Q: What does r2SCAN give for copper(II) selenate(001) surface (space group P2_1/m, #11) (terminated by O (out of SeO), with Se (out of SeO) and 2 O beneath)?
A: The change in distance of the outermost O atoms from the slab midplane on relaxation is 0.01 Å.

Q: What does r2SCAN give for Ag2SmSi2(001) surface (space group I4/mmm, #139) (terminated by 2 Ag, with Si beneath)?
A: The electron work function is 4.2 eV.

Task: estimate the r2SCAN result for the neutral point defect V_O in Ag6GeO8S (space group I4_1/amd, #141) (Wyck. 16h, x/a = 0, y/b = 0.04, z/c = 0.82, O-rich chemical potentials).
Answer: unrelaxed formation energy E_f 2.77 eV and total magnetic moment change ΔM 0.0 μB

Task: estimate the r2SCAN result for the neutral point defect V_P in Ca2P2Se6 (space group P2_1/c, #14) (P-rich chemical potentials).
Answer: defect formation energy 2.5 eV

Task: estimate the HSE06 result for a Ge_Ga-Zn_Ga pair in beta-gallia (space group C2/m, #12).
Answer: spin magnetic moment in the +2 charge state 2 μB, spin magnetic moment in the +1 charge state 1 μB and spin magnetic moment in the 0 charge state 0 μB

Q: What does r2SCAN with HSE06 band edges give for the point defect Sn_Bi in Bi2Si2O7 (space group C2/m, #12) (defect formation energy minimized over growth conditions)?
A: The defect formation energy ΔHD,q (q = +1, EF = EV) is -1.54 eV and the defect formation energy ΔHD,q (q = -1, EF = EV) is 3.01 eV.

Q: What does HSE06 give for SrAs2O6(10-11) surface (space group P6_3/mcm, #193) (O-terminated, with O and As beneath, from the bulk band edges)?
A: The VBM depth below vacuum is 9.0 eV.

Q: What does HSE06 give for the point defect Be_Al in α-aluminium oxide (space group R-3c, #167) (remark: shallow levels aren't counted)?
A: The highest thermodynamically stable charge state is 2 e and the most negative stable charge state is -1 e.